Calculated properties

With rSCAN, we obtain for ZrAgF6 (space group Fm-3m) a mean density of states in a window of roughly ±0.2 eV centred on E_F of 0.736 states/eV per atom.
With OFR2, we obtain for IrPt₅ (space group C2/m, no. 12) (16 GPa) a mean density of states in a window of roughly ±0.2 eV centred on E_F of 1.475 states/eV per atom.
With r2SCAN meta-GGA, we obtain for Y₃RuTl₃Ge₂ (space group P-62m, no. 189) a mean density of states in a window of roughly ±0.2 eV centred on E_F of 0.272 states/eV per atom.
Calculations on MgAu₂CoC (space group P4/mmm, no. 123) (fixed MgRh₂CoC cell) with HSE06 hybrid DFT yield a mean density of states in a window of roughly ±0.2 eV centred on E_F of 0.134 states/eV per atom, a spin polarization around the Fermi energy of -20.31 %, an elastic modulus C11 of 593.1 GPa, an elastic modulus C12 of 240.5 GPa, an elastic modulus C13 of 134.0 GPa and an elastic modulus C33 of 324.4 GPa.
Calculations on Sc₆In₂N (space group Fm-3m, no. 225) with TM yield a mean density of states in a window of roughly ±0.2 eV centred on E_F of 1.012 states/eV per atom.
With DFT (PBEsol), we obtain for CoNi₃ (space group P-6m2, no. 187) (+1% equibiaxial strain in (0001)) (remark: doubtful: the average over energy may be far from the value at the Fermi level itself, and can even change the other way) a mean density of states in a window of roughly ±0.2 eV centred on E_F of 1.428 states/eV per atom.
With vdW-DF-cx, we obtain for Sc₄PtNi₂Ga (space group R-3m, no. 166) a mean density of states in a window of roughly ±0.2 eV centred on E_F of 0.651 states/eV per atom.
With DFT-LDA, we obtain for AgCuBi (space group I4/mmm, no. 139) (-2.4% uniaxial deformation along [100]) a mean density of states in a window of roughly ±0.2 eV centred on E_F of 0.402 states/eV per atom, an E_strained − E_unstrained of 2.207 meV/atom and a σ (uniaxial, tension positive) of -1.681 GPa.
Calculations on Hf₄Mn (space group I4/m, no. 87) with r2SCAN meta-GGA yield a mean density of states in a window of roughly ±0.2 eV centred on E_F of 0.847 states/eV per atom.
Calculations on SnTi2Te3Se3 (space group P3m1) with r2SCAN+D3(BJ) yield a mean density of states in a window of roughly ±0.2 eV centred on E_F of 0.375 states/eV per atom.
Calculations on B1 yttrium monoselenide (-1.6% uniaxial deformation along [001]) with DFT-LDA yield a mean density of states in a window of roughly ±0.2 eV centred on E_F of 0.466 states/eV per atom, an average electron speed at the Fermi level of 8.788 10⁵ m/s, an E_strained − E_unstrained of 4.134 meV/atom and a σ (uniaxial, tension positive) of -3.911 GPa.
Calculations on SrSnZnSb2 (space group Cmc21) with DFT-LDA yield a mean density of states in a window of roughly ±0.2 eV centred on E_F of 0.127 states/eV per atom.
With SCAN, we obtain for Zr₃Se₅Te (space group R3, no. 146) ((0001)-plane biaxial strain: -4.5%, cell clamped out of plane) a mean density of states in a window of roughly ±0.2 eV centred on E_F of 0.117 states/eV per atom.
Calculations on Pd₂Pt₃Ni₂ (space group I4mm, no. 107) with BLYP yield a mean density of states in a window of roughly ±0.2 eV centred on E_F of 1.612 states/eV per atom, a spin polarization around the Fermi energy of -18.87 % and a maximum local spin moment of 0.666 μ_B.
With DFT (PBEsol), we obtain for CdY₂GaO (space group P4/mmm, no. 123) a mean density of states in a window of roughly ±0.2 eV centred on E_F of 0.454 states/eV per atom, a VRH shear modulus G of 45.97 GPa, a Young's modulus (Voigt–Reuss–Hill average) of 116.6 GPa, an elastic modulus C11 of 189.4 GPa, an elastic modulus C12 of 44.77 GPa and an elastic modulus C13 of 41.32 GPa.
Calculations on CaScAl₆ (space group P4/mmm, no. 123) (+1.5% equibiaxial strain in (001)) with DFT (PBEsol) yield a mean density of states in a window of roughly ±0.2 eV centred on E_F of 0.358 states/eV per atom, an E_strained − E_unstrained of 4.247 meV/atom and a mean in-plane stress (negative in compression) of 2.506 GPa.